crystal  symmetry  case  method  remark  result  expt.
BaAlGeF  P4/nmm, #129  -  r2SCAN  -  cell length a 4.234 angstrom; c-axis length 9.859 angstrom; density 4.808 g/cm3; avg. NN distance r_NN 2.619 angstrom; shortest interatomic distance 2.607 angstrom  -
intermetallic SrPtCuGa2  Cmme, #67  Al_Ga (5-fold site), 1 of 12 replaced  r2SCAN  -  cell length a 6.257 angstrom; b-axis length 6.272 angstrom; c-axis length 9.871 angstrom; average bond length at the dopant site (5 nearest neighbors) 2.488 angstrom; relative variation of the volume per atom 0.147 %  -
tungsten tin sulfide WSnS4  Cm, #8  -  r2SCAN+rVV10  -  cell length a 12.14 angstrom; b-axis length 3.360 angstrom; c-axis length 6.259 angstrom  -
K5PdO2Br  P4/mmm, #123  Sr_K (10-fold site), 1 of 20 replaced  r2SCAN  -  cell length a 5.276 angstrom; c-axis length 9.094 angstrom; average bond length at the dopant site (2 nearest neighbors) 2.329 angstrom; relative variation of the volume per atom 0.511 %  -
NbAsTe  C2/m, #12  Mo_Nb, 1 of 10 replaced  r2SCAN  -  cell length a 6.503 angstrom; b-axis length 12.97 angstrom; c-axis length 3.671 angstrom; average bond length at the dopant site (9 nearest neighbors) 2.802 angstrom; relative variation of the volume per atom -0.346 %  -
intermetallic Sc2IrAg  P4/mmm, #123  Co_Ir, 1 of 8 replaced  r2SCAN  -  cell length a 4.707 angstrom; c-axis length 3.228 angstrom; average bond length at the dopant site (14 nearest neighbors) 3.028 angstrom; relative variation of the volume per atom -0.344 %  -
intermetallic PdAu3In3Sn3  P3m1, #156  -  r2SCAN  -  cell length a 4.458 angstrom; c-axis length 13.33 angstrom  -
hexagonal CuS  -  -  r2SCAN  -  cell length a 3.773 angstrom; c-axis length 16.34 angstrom  a = 3.8, c = 16.43 Å
Ba4AsSe2  P21/m, #11  -  r2SCAN  -  cell length a 4.645 angstrom; b-axis length 15.45 angstrom; c-axis length 8.006 angstrom  -
vanadium telluride V9Te8  P1, #1  Bi_V (site 1 of 9), 1 of 18 replaced  r2SCAN  doubtful  cell length a 7.514 angstrom; b-axis length 7.522 angstrom; c-axis length 7.939 angstrom; average bond length at the dopant site (8 nearest neighbors) 3.058 angstrom; relative variation of the volume per atom 15.49 %  -
zirconium silicide Zr2Si  I4/mcm, #140  Na_Si, 6.25% Na-doped  r2SCAN  -  cell length a 6.636 angstrom; c-axis length 5.340 angstrom; average bond length at the dopant site (10 nearest neighbors) 2.891 angstrom; relative variation of the volume per atom 1.032 %  -
NbO2F  Imma, #74  -  HSE06  -  cell length a 5.607 angstrom; b-axis length 7.613 angstrom; c-axis length 5.626 angstrom; density 3.980 g/cm3; avg. NN distance r_NN 1.940 angstrom; mean separation ⟨d⟩ between niobium and its 6 closest neighbors 1.963 angstrom  NbO2F (Pm-3m): density = 4 g/cm³
Ti2RhPtCu2Al2  P-4m2, #115  Ag_Pt, 1 of 4 replaced  r2SCAN  -  cell length a 4.301 angstrom; c-axis length 6.111 angstrom; average bond length at the dopant site (8 nearest neighbors) 2.686 angstrom; relative variation of the volume per atom 0.566 %  -
V4AuC2S  P-6m2, #187  -  r2SCAN  -  cell length a 3.039 angstrom; c-axis length 11.81 angstrom  -
Nb8Ni  I4/mmm  -  r2SCAN  -  cell length a 9.636 angstrom; c-axis length 3.337 angstrom; density 8.595 g/cm3; avg. NN distance r_NN 2.782 angstrom; shortest interatomic distance 2.773 angstrom  -
intermetallic Ru3CoRh2Al6  Cmmm, #65  -  r2SCAN  -  cell length a 4.188 angstrom; b-axis length 12.56 angstrom; c-axis length 5.910 angstrom  -